When the band of the O-H stretch of OH bonded to Ru and Si (one mode per cell) at the reacting site before the step O-Ru(C5H5)* + H2O + H2O → O-Ru(OH)* + CpH + H2O (earlier: RuCp2 binds at O-H and loses Cp as CpH) on α-cristobalite SiO2(101) with 4.9 single silanols per nm² (1.6 nm² cell) is calculated with rev-vdW-DF2, the d_avg of the bonds involved in the stretching mode is 0.974 angstrom.

When an intermediate of the gas-phase silylation IrCl(CO)3 + SiHCl3 → Ir(SiCl3)(CO)3 + HCl (singlet, whose only reacting bonds are the old Ir-Cl and the new Ir-Si) is calculated with ωB97M-V//ωB97X-D3(BJ) (remark: not checked against measurements), the enthalpy minus the summed enthalpies of the isolated reactants, all at 298 K is -85.9 kJ/mol.

We ran r²SCAN on Ge at the coincidence interface of Cu(111) with N-terminated WC-type TaN(0001) (one solute atom per 0.66 nm², matched at 4:3 surface cells, rotated by 30°, TaN strained by -0.6% and -0.6%) (remark: not checked against measurements; an idealized interface, with no sites tried inside the TaN; the fracture surfaces are metastable) and found that its surface segregation energy E_seg^surf relative to substitution in bulk Cu, solute on the TaN fracture surface (negative if bound) is -1.17 eV.

When Li on Al's site next to S on N's site in wurtzite AlN in P63mc (in its lowest form at each charge) is calculated with HSE06 (remark: not checked against measurements), the trace of the relaxation volume tensor for q = -1, E_F at the VBM is 12.8 Å^3, the Ω_rel for q = -1 with E_F at the conduction-band minimum is 5.8 Å^3, the strain derivative of the defect formation energy, dE_f/dε, for biaxial tension in the (001) plane, q = -1, E_F at the VBM is -363 meV/%, the strain derivative of the defect formation energy for uniaxial stress along [100] (tensile strain positive), charge state -1, E_F at the VBM, minimum over defect orientations is -135 meV/% and the maximum strain derivative of the defect formation energy over orientations, uniaxial tension along [100], charge state -1, Fermi level at the VBM is -126 meV/%.